Computed values

With SevenNet-0 (machine-learned potential), we obtain for ordered ScTa0.5Nb0.5Pd6 (#139) a V/N of 16 A^3/atom.
Calculations on the (10-10) surface of Sc3Pt2 (P-3m1) (7.9 Å film) with PBEsol yield a density of states within about 0.2 eV of the Fermi energy of 0.809 states/eV per atom.
Calculations on the (010) surface of InGa2PSb2 (Cm) (4.2 Å film) with LDA (remark: doubtful: it includes the strain energy of another functional's geometry) yield a γ_surf of 0.6 J/m².
With r2SCAN, we obtain for a (100) thin film of CuAsSe2 (slab thickness of about 8 Å, indexed in the ordered cell, As atoms nearest the surface replaced with P) an IP of 5.3 eV.
With PET-MAD-S 1.6 (machine-learned potential), we obtain for ZrZn2Sb (I-4m2) (remark: without LO-TO splitting) a highest phonon wavenumber at q = 0 (without LO–TO splitting) of 206 cm^-1.
Calculations on a neutral Zr-on-Hf antisite (ZrHf) in HfZr2Zn3 intermetallic (#123) (supercell of 24 atoms) with HSE06 yield a density of states within about 0.4 eV of the Fermi energy of 0.285 states/eV per atom.
Calculations on a free-standing 2D crystal of ordered In0.5Ga0.5S0.5Se0.5 (#8) (1L) with HSE06@PBE yield a theoretical minimum direct band gap of 3.071 eV.
With r2SCAN, we obtain for Pb-site In (InPb) in Hf5CuPb3 intermetallic (#193) (sublattice concentration 1/12) a substitution energy of -0.1 eV.